With r2SCAN on r2SCAN+rVV10 geometries, we obtain for an S atom (in C2H5S; bonded to C, and to 2 Hf of the surface) of reacted EtSH (split into C2H5S (on Hf) and H (on O)) on bare monoclinic HfO2(001) (coverage 0.95 per nm²) (remark: the surface is metastable, as it has a lower form; other products may be lower) a Bader atomic charge q(S) in the electronic ground state of -0.65 e, a QTAIM charge of S in the presence of the core hole, including the hole's charge of -0.39 e and a screening electrons gained by the adsorbate with the core hole (Bader count, which overstates charge transfer) of 0.33.
Calculations on an O atom (bonded to 4 In; 3.00 Å from the defect) at interstitial H (charge -1; as H on metal; nearest metals In at 1.8 Å, In at 1.9 Å, In at 2.8 Å, In at 2.9 Å and In at 3.5 Å) in amorphous In2O3 with r2SCAN meta-GGA (remark: such values missed their lab check; a learned potential made the glass; usually not the lowest form at this charge) yield a ¹⁷O quadrupole coupling C_Q (eQV_zz/h) of -2.72 MHz and an electric field gradient asymmetry parameter of 0.63.
Calculations on a Ga atom (bonded to 4 O; 3.47 Å from the defect) at an O vacancy (charge 0; the missing O was bonded to 3 Ga; nearest metals Ga at 1.4 Å, Ga at 1.7 Å, Ga at 2.1 Å, Ga at 3.5 Å and Ga at 3.5 Å) in In-Ga-Zn oxide (amorphous, 1:3:2 metal atomic ratio) with HSE06 on r2SCAN geometries (remark: such values missed their lab check; a learned potential made the glass) yield a quadrupole interaction constant C_Q of the ⁷¹Ga nucleus of -7.8 MHz.
With scalar-relativistic r2SCAN, we obtain for a single gas-phase pair of neutral Mo and W atoms (μ < 0 if W is δ−, lowest-energy electronic solution found) a dipole moment function μ(R) at R = 1.4 Å of -1.18 D, a dipole moment function μ(R) at R = 1.5 Å of -1.67 D, a dipole moment function μ(R) at R = 1.6 Å of -2.07 D, a dipole moment function μ(R) at R = 1.8 Å of -2.00 D and a dipole moment function μ(R) at R = 2 Å of -1.16 D.
With optB88-vdW//rev-vdW-DF2, we obtain for the reaction Ti(N(CH3)2)* → Ti(CH3NCH2)* + H* on Al-terminated γ-TiAl(110) (remark: this method puts whole depositions too far uphill) a ΔE<sub>r</sub> (each adsorbed species calculated separately) of -0.33 eV.
With HSE06 on r2SCAN geometries, we obtain for an In atom (bonded to 5 O; 3.66 Å from the defect) at an O vacancy (charge 0; the missing O was bonded to 1 Ga and 2 Zn; nearest metals Zn at 1.6 Å, Ga at 1.6 Å, Zn at 2.2 Å, Zn at 2.6 Å and Ga at 3.3 Å) in amorphous In-Ga-Zn oxide (In:Ga:Zn = 1:3:6) (remark: such values missed their lab check, which had only other elements; a learned potential made the glass; the sign means little, as η is near 1) a C_Q(¹¹⁵In) of 162 MHz.
With HSE06 hybrid DFT, we obtain for the complex formed by an O interstitial defect and an O interstitial defect (O<sub>i</sub>–O<sub>i</sub>) in 4H-SiC (space group P6<sub>3</sub>mc) (4H polytype, charge -1, spin 1/2, about C1 symmetry, nucleus: Si with 2 O at 1.63 to 1.75 Å and 3 C at 1.87 to 1.95 Å, 1.95 Å from the atom with the most spin) (remark: this charge is never the stable one; the isotropic part lacks core polarization) a ²⁹Si principal hyperfine coupling constant (smallest in magnitude) of 7.91 MHz, an intermediate-magnitude principal value of the ²⁹Si hyperfine tensor of 20.9 MHz and a largest-magnitude principal value of the ²⁹Si hyperfine tensor of 21.5 MHz.
Calculations on an O atom (bonded to 1 In, 2 Ga and 1 Zn at 1.89 to 2.37 Å) in In-Ga-Zn oxide (amorphous, 4:2:3 metal atomic ratio) (pristine structure from quench run 6) with LAK on r2SCAN geometries (remark: such values missed their lab check; a learned potential made the glass) yield a ¹⁷O quadrupole coupling C_Q (eQV_zz/h) of -3.16 MHz.
Calculations on the process e⁻ + Sr(OH)<sub>2</sub> → Sr(OH) + OH⁻ (dissociative attachment, gas phase) with ωB97M-V//ωB97X-D3(BJ) (remark: not checked against measurements) yield a thermochemical threshold at 0 K of 2.81 eV.
Calculations on the gas-phase dissociation Ta(NtBu)F⁻ → TaF⁻ + NtBu with ωB97M-V//ωB97X-D3(BJ) (remark: not checked against measurements) yield a reaction energy for dissociation at 0 K of 6.55 eV.
With HSE06 ΔSCF on r2SCAN+rVV10 geometries, we obtain for an O atom (in C6O6W; bonded to C, and to Si of the surface) of reacted W(CO)6 (turned into C6H2NO6W (with NH2 from the slab, on Si)) on β-Si<sub>3</sub>N<sub>4</sub>(0001) surface with 6.0 NH<sub>2</sub> and 6.0 NH groups per nm² (coverage 0.67 × 10¹⁴ cm⁻²) (remark: its lab check passed, but had no case like this; other products may be lower) an O 1s BE (vs. E<sub>vac</sub> of the adsorbate-free surface, one-point calibration to experiment) of 536.43 eV.
Calculations on gaseous ScMe2(OH)⁺ (doublet, cation of: hydroxodimethylscandium) with ωB97X-D3(BJ) yield a highest methyl ligand spin population (Hirshfeld) of 0.83 and a Hirshfeld spin population of the OH ligand of 0.00.